Computed values

| crystal | space group | case | functional | remark | result |
|---|---|---|---|---|---|
| gas-phase reaction GaH2(vinyl) → GaH + C2H4 | - | - | r2SCAN-D4//PBE0-D3(BJ) | not checked against measurements | enthalpy of activation, ΔH‡, at T = 298 K for one step 235.0 kJ/mol |
| a-InGaZnO (In:Ga:Zn = 5:1:3) | - | O atom (bonded to 1 In and 3 Zn; 3.05 Å from the defect) at an O vacancy holding one H (charge -1; as H on metal; the missing O was bonded to 2 In, 1 Ga and 1 Zn; nearest metals Ga at 2.0 Å, In at 2.2 Å, In at 2.2 Å, Zn at 2.3 Å and In at 3.4 Å) | LAK on r2SCAN geometries | such values missed their lab check; a learned potential made the glass; it may ionize in a larger cell; metals trap two of the electrons, and in HSE06 such forms are almost never as stable as charge +1 | ¹⁷O quadrupole coupling C_Q (eQV_zz/h) 5.14 MHz |
| interstitial H near the interface of amorphous SiO2 on amorphous InGaZnO4 (model 2) | - | 5.0 Å into the amorphous SiO2 from interface 2, bonded to 1 O at charge +1, bonded to 1 Si at charge -1 | DFT-HSE06 | one site in one model; a metastable level; this method missed its lab check | 0/-1 trap level above the valence band edge of amorphous InGaZnO4 1.82 eV; trap depth below the conduction band of amorphous InGaZnO4, 0/-1 transition 0.80 eV; 0/-1 trap level above the valence band edge of amorphous SiO2 2.82 eV; trap depth below the conduction band of amorphous SiO2, 0/-1 transition 4.65 eV |
| (110) slab in vacuum with 10 cation layers cleaved from bulk rock-salt AlN (space group Fm-3m) | - | clean slab | r2SCAN+rVV10 | not checked against measurements | avg. bond length (cation layer no. 1 from the surface, top/bottom avg.) 1.957 angstrom; avg. bond length (cation layer no. 2 from the surface, top/bottom avg.) 1.995 angstrom; avg. bond length (cation layer no. 3 from the surface, top/bottom avg.) 2.016 angstrom; avg. bond length (cation layer no. 4 from the surface, top/bottom avg.) 2.013 angstrom; avg. bond length (cation layer no. 5 from the surface, top/bottom avg.) 2.015 angstrom |
| an extra Cu atom in organosilicate glass (SiCOH) with CH2 as a quarter of its bridges | - | charge -1, mean over cells' lowest sites | DFT-r2SCAN | this method missed its lab check; the glass is a bond-switching model | dNN of Cu 1.50 angstrom |
| gaseous GeCl4(NH3) | - | name: amminetetrachlorogermanium | ωB97X-D3(BJ) | - | widest angle at germanium between Ge–Cl and Ge–N bonds 180 degrees |
| gaseous Te(iPr)Cl | - | name: chloro(isopropyl)tellurium | ωB97M-V//ωB97X-D3(BJ) | not checked against measurements | vertical ionisation energy (VIE) 8.16 eV; adiabatic ionization energy (AIE) 8.08 eV; EA (vertical) 0.32 eV; EA (adiabatic) 1.51 eV; first VDE of the corresponding monoanion 2.57 eV |
| ferroelectric o-phase (Pca21) Hf0.5Zr0.5O2 (001) layer between two grounded Hf-terminated HfN (111) contacts | - | single-domain ordered-alloy slab with 8 cation planes, rock-salt-structured HfN strained to match it, abrupt contacts, P = 0 for cubic fluorite | TASK on r2SCAN+rVV10 geometries | not checked against measurements; the electrode is strained by up to 5.3%; the film became distorted at an interface | out-of-plane electric field Ez inside the film (negative if antiparallel to P) -2.2 MV/cm |
| (Hf, C)-codoped AlN in the layered hexagonal structure (buckling fixed at zero, 8.33% cation and 8.33% anion substitution, respectively) | - | zero external stress, random alloy modelled by one Al44Hf4C4N44 SQS | r2SCAN+rVV10 | - | average Bader charge per Al atom 2.52 e; average Bader charge per Hf atom 2.29 e; average Bader charge per N atom -2.46 e; average Bader charge per C atom -2.86 e |
| AlH(CH3)2 adsorbed on Al/Ni-terminated NiAl(110) precovered with 8.5 CO per nm² | - | 0.94 nm² cell | RPBE//rev-vdW-DF2 | the same calculation in rev-vdW-DF2 missed its lab check on clean surfaces; it binds differently on the clean surface | change in E_ads with respect to the pristine surface (positive = less strongly bound) 1.51 eV |
| gas-phase electron-impact dissociative ionization CuCl(OH2) + e⁻ → Cl⁺ + Cu(OH2) + 2e⁻ | - | - | PBE0-D3(BJ)//ωB97X-D3(BJ) | not checked against measurements | reaction threshold energy from thermochemistry at 0 K 17.57 eV |
| substrate-free HfO2 film with a thickness of 6 cation layers, cut parallel to the (100) plane of the polar Pca21 crystal | - | c-axis polarization, substitution of 2 Cl for one O on both sides of the slab (1 per side, cell area 25 Å²) | r2SCAN+rVV10 | not checked against measurements | average bond length of surface Cl bonded to 1 cation 2.39 angstrom; avg. Bader charge of surface Cl (1-fold cation-coordinated) -0.64 e; mean bond distance from surface Cl to its 2 nearest-neighbor cations 2.58 angstrom; mean Bader charge qB of μ_2-Cl at the surface -0.66 e; mean bond distance from surface O to its 2 nearest-neighbor cations 1.93 angstrom; mean Bader charge qB of μ_2-O at the surface -1.24 e |
| •Si≡O3 defect near the interface of SiO2 on Si-strained Si0.75Ge0.25(001) | - | 3.6 Å into the amorphous SiO2 from interface 2, total charge 0, reaction: Si• + H2 → Si-H + H | DFT-r2SCAN | one path at one site in one model; the products have a lower arrangement; only H's modes are counted; the same calculation in HSE06 missed its lab check | ZPE correction to the forward barrier (H) -0.104 eV; forward-barrier shift from zero-point motion with deuterium -0.073 eV; zero-point vibrational energy correction to the reverse activation barrier, ordinary hydrogen (¹H) -0.061 eV; ZPE(transition state) − ZPE(final state) for deuterium -0.043 eV; ΔE_ZPE (reaction, H) -0.042 eV; ΔE_ZPE (reaction, D) -0.030 eV |
| Au2Ga | Cmc21 | r2SCAN structure, axes a < c < b | HSE06 + Boltzmann transport with a constant mean free path | the same calculation in r2SCAN missed its lab check | nH(295 K) from the magnitude of the mean Hall coefficient 2.01 ×10²² cm⁻³; Hall mobility per nm of mean free path at 295 K 1.21 cm²/(V s) |
| reaction Ru(C2H5)Cp(CO)2* + O* → Ru(C2H4)Cp(CO)2* + OH* on Ru(0001) precovered with 7.5 O per nm² | - | slab cell with a surface area of 1.59 nm² | r2SCAN+rVV10//rev-vdW-DF2 | the same calculation in rev-vdW-DF2 missed its lab check on clean surfaces' barriers; an adsorbed state may be short-lived | activation barrier from reactants adsorbed at infinite separation 1.62 eV |
| α-silicon nitride | - | Au interstitial defect | DFT-r2SCAN | - | net atomic charge of Au from Bader analysis, defect charge state +1 0.35 e; net atomic charge of Au from Bader analysis, defect charge state 0 -0.17 e; net atomic charge of Au from Bader analysis, defect charge state -1 -0.68 e; net atomic charge of Au from Bader analysis, defect charge state -3 -0.73 e; net atomic charge of Au from Bader analysis, defect charge state -5 -0.69 e |
| elementary step *AlF + *H → *Al + *HF over W(110) | - | - | optB88-vdW//rev-vdW-DF2 | this method puts whole depositions too far uphill | surface reaction energy ΔE, each adsorbate in its own cell 2.45 eV |
| silicon (Si) | - | defect pair of N at a substitutional site and a C interstitial defect, most stable configuration of each charge state | DD-r2SCAN | - | lowest diagonal component of the elastic dipole tensor in its principal axes, for charge state +1 and a Fermi level at the valence band edge (positive if it swells the crystal) -23.0 eV; intermediate principal value of the elastic dipole tensor (positive = expansive) for charge state +1, Fermi level at the VBM -10.5 eV; highest elastic dipole principal value for the defect with charge +1, Fermi level at the top of the valence band (expansion positive) -0.1 eV |
| amorphous Ta2O5 with 4.7 OH/nm² | - | reaction O-H* + HfCp2Me2 → O-Hf(C5H5)2Me* + CH4 (HfCp2Me2 = bis(cyclopentadienyl)dimethylhafnium), supercell area 1.27 nm², p_gas = 10 Pa | transition-state theory on r2SCAN+rVV10 | this method missed its lab check on sticking probabilities; one patch of a glass that a learned potential made; the saddle covers only part of the step; the slab has a lower form | Arrhenius activation energy of the reaction from the adsorbed state at 250 °C 0.32 eV; log10 of the pre-exponential factor for the reaction from the adsorbed state in s⁻¹ at 250 °C 12.5; log10[k(250 °C)/s⁻¹] for the adsorbed precursor state reacting 9.4; base-10 logarithm of the reverse rate coefficient in s⁻¹ at 250 °C -9.6; log10 of the reactive uptake coefficient at 250 °C 0.0 |
| elementary step CH2CO* + * → CH2C* + O* on Rh(211) | - | - | harmonic transition-state theory on optB88-vdW//rev-vdW-DF2 | the same calculation in rev-vdW-DF2 missed its lab check on barriers | base-10 logarithm of the forward reaction rate constant in s⁻¹ at 200 °C 7.0; base-10 logarithm of the forward reaction rate constant in s⁻¹ at 300 °C 8.1; base-10 logarithm of the forward reaction rate constant in s⁻¹ at 400 °C 8.8; base-10 logarithm of the per-site reverse rate constant in s⁻¹ at 300 °C and unit coverages 5.0; log10 γ at 300 °C, γ = reaction probability per gas-surface collision 0.0 |
| polar orthorhombic (Pca21) HfO2 with Eu on 6.25% of the cation sites and compensating vacancies on 1.56% of the O sites | - | stress-free, one quasi-random Hf30Eu2O63 cell, single domain, axis 1 the long one and 3 along the polarization as counted from fluorite | DFT-HSE06 | not checked against measurements | elastic stiffness C44 92 GPa; elastic stiffness C55 78 GPa; elastic stiffness C66 118 GPa |
| hexagonal cobalt (Co) | P6_3/mmc | decohesion at a (0001) layer of interstitial hydrogen atoms, H coverage 4.78 atoms nm⁻² or 1 per 4 primitive 1×1 cells, no net cell charge, cleavage through a 1.98 Å interlayer gap | DFT-PBEsol | not checked against measurements | relaxed work of separation W_sep (both surfaces combined) 4.59 J m-2 |
| orthorhombic tungsten cobalt boride (W2CoB2) | Immm | - | LAK | not checked against measurements | G/A (ballistic) across (111) 0.740 ×10¹⁵ S/m²; mean ballistic G/A, averaged over all planes 0.722 ×10¹⁵ S/m² |
| InAl7N8 | Cm | H on N's site, an ordered alloy, on the 4b site with 3 Al + 1 In neighbours at a mean 1.92 Å | r2SCAN with HSE06 band edges | - | no-phonon line energy for hole trapping by the defect in charge state 0 2.51 eV; Franck-Condon shift dFC for capture of a hole by a center of charge 0 0.95 eV; average phonon energy for hole capture in charge state 0 80 meV; Huang–Rhys factor S (lower bound, hole capture, q = 0) 11.9; classical energy barrier for hole capture by multiphonon emission at charge 0 0.64 eV; PL band width W(300 K) for hole capture by the 0 state 0.68 eV |